Calculated properties

* tetragonal SrMg2SnGe (I4mm, no. 107): DFT (r2SCAN) unscreened Drude plasma energy 2.80 eV, energy of the lowest plasmon mode 12.34 eV, αs (opaque sample) 53 %, light transmittance τv of a 10 nm layer 23 %, width of the hyperbolic region 0.00 eV, average interband contribution to Im(ε) in the 800–2500 nm range 11
* tetragonal RuIr6Ga (P4/mmm, no. 123): DFT (r2SCAN) σ_abs/V for a small spherical nanoparticle in water at λ = 400–700 nm 8.0 μm²/μm³, σ_abs/V for a small spherical nanoparticle in water at λ = 700–1350 nm 2.0 μm²/μm³
* La3Al2Ge2 (Immm): DFT (r2SCAN) La 5d electron count per atom (filled states) 2.2, occupied La 5d band centre relative to EF -1.63 eV, La 4f electron count per atom (filled states) 0.1, occupied La 4f band centre relative to EF -1.52 eV, Al 3p electron count per atom (filled states) 2.1, occupied Al 3p band centre relative to EF -2.64 eV
* MgTiIrIn (P4mm): DFT (r2SCAN) resistivity–mean free path product along the worst axis 100 ×10⁻¹⁶ Ω m²